First-principles data

| Formula | Symmetry | Functional | Result |
|---|---|---|---|
| Zn2FeHf3 | No. 65 | r2SCAN | magnitude of ms(Hf) with SOC 0.24 Bohr magnetons; magnitude of ms(Fe) with SOC 1.71 Bohr magnetons; total ms (with SOC) 0.25 μB per formula unit |
| CuLaCaS3 | No. 62 | r2SCAN | energy separation ΔE to the next valence band 0.17 eV |
| C8H4BrN2OTl | No. 14 | r²SCAN+rVV10 | calculated band-gap energy 2.24 eV |
| Mo2V2C3 | No. 12 | r2SCAN | second-order elastic constant C44 146 GPa; second-order elastic constant C55 170 GPa; second-order elastic constant C66 169 GPa; second-order elastic constant C15 24.4 GPa; second-order elastic constant C25 4.0 GPa; second-order elastic constant C35 71.7 GPa |
| SrZn2F6 | C2/m | r2SCAN | heat of formation -3.11 eV per atom |
| CuPb2Cl6 | No. 14 | r²SCAN+rVV10 shifted to the HSE06 gap | nb(589 nm) 2.11; index of refraction at 9° to the a-axis for a wavelength of 589 nm 2.12; n(589 nm) nearly ⊥ ab 2.20 |
| Pt2Mg3 | No. 164 | r2SCAN | 5d-projected electron count per Pt site in the occupied bands 9.5; normalized first moment of the occupied Pt 5d projected density of states about EF -3.20 eV |
| SnZnF4 | No. 15 | r²SCAN shifted to the HSE06 gap | nb(589 nm) 1.78; refractive index at 589 nm nearly normal to the bc plane 1.79; refractive index (589 nm, 9° from c) 1.80 |
| Mo2MnSe4S2 | No. 9 | r²SCAN+rVV10 shifted to the HSE06 gap | index of refraction for 589 nm light polarized perpendicular to the bc-plane 3.28; real part of the refractive index for E ∥ c at 589 nm 4.70; nb(589 nm) 4.85 |
| CrAsS | P213 | r2SCAN | spin splitting between the valence band edges 0.01 eV; opposite-spin conduction band edge above the CBM 0.24 eV |
| CoYBa2O5 | No. 4 | r²SCAN+U | 5p-projected electron count per Ba site in the occupied bands 5.9; occupied Ba 5p band centre relative to the VBM -10.56 eV; 4d-projected electron count per Y site in the occupied bands 1.3; occupied Y 4d band centre relative to the VBM -1.79 eV; 3d-projected electron count per Co site in the occupied bands 6.9; occupied Co 3d band centre relative to the VBM -4.17 eV |
| InCa4Ge | No. 15 | r2SCAN | plasma frequency 2.44 eV; √⟨v_F²⟩ 5.84 ×10⁵ m/s; ρλ 70.2 ×10⁻¹⁶ Ω m²; minimum plasma energy ħω_p 0.54 eV; plasma frequency along the direction where it is highest 4.12 eV; resistivity–mean free path product along the best axis 29.5 ×10⁻¹⁶ Ω m² |
| Co2Fe5 | No. 12 | r2SCAN | second-order elastic constant C46 -28.2 GPa |
| C18H16O4 | No. 2 | r²SCAN+rVV10 | calculated lowest direct bandgap 2.57 eV |
| Rb2AsCl5 | No. 107 | r²SCAN+rVV10 shifted to the HSE06 gap | optical absorption edge at 1 μm⁻¹ (direct transitions only) 4.35 eV; calculated energy difference ΔE (absorption onset minus band gap) 0.25 eV; optical absorption edge at 10 μm⁻¹ (direct transitions only) 4.39 eV; α_dir(589 nm) 0.00 per μm; photovoltaic efficiency limit of a 0.5 μm film from direct optical transitions 0.0 % |
| NiIrSn2 | Pmma | r2SCAN | R at λ = 450 nm 47 %; R at λ = 550 nm 54 %; R at λ = 633 nm 57 %; R at λ = 650 nm 58 % |
| Cu2NaO2 | No. 62 | r²SCAN+U | average QTAIM charge of Na 0.86 e; average QTAIM charge of Cu 0.77 e; average QTAIM charge of O -1.20 e |
| SnGa2Pd5 | No. 140 | r2SCAN | unscreened Drude plasma energy 4.82 eV; lowest unscreened intraband plasma energy over electric-field directions 4.35 eV; fraction of incident sunlight absorbed by an opaque specimen 40 %; luminous transmittance of a 10 nm thick film 23 %; width of the hyperbolic frequency range 0.00 eV; avg. Im ε_inter for λ from 800 to 2500 nm 29 |
| InZn2AuLa | No. 119 | r2SCAN | Re εr at 633 nm wavelength -4.0; ε2 at 633 nm 17 |
| Pt4TiHf2Sb4 | No. 121 | r2SCAN | second-order elastic constant C11 185 GPa; second-order elastic constant C12 103 GPa; second-order elastic constant C13 100 GPa; second-order elastic constant C33 189 GPa; second-order elastic constant C44 60.0 GPa; second-order elastic constant C66 66.6 GPa |
| IrCa3SrO6 | No. 5 | r2SCAN | second-order elastic constant C44 29.2 GPa; second-order elastic constant C55 69.3 GPa; second-order elastic constant C66 60.8 GPa; second-order elastic constant C15 22.0 GPa; second-order elastic constant C25 -8.8 GPa; second-order elastic constant C35 21.6 GPa |
| KSrPmBr6 | P-31c | r²SCAN+rVV10 | volume 37.8 Å3/atom |
| CrLaO4 | No. 14 | r²SCAN+U | effective valence band density of states (300 K) 8.4e+20 cm^-3; E(VB) − E(VB−1) in the spin channel of the valence-band maximum 0.00 eV; energy separation between the spin-up and spin-down valence-band maxima 2.10 eV |
| Zn3Ru | No. 139 | r2SCAN | heat of formation -0.11 eV per atom |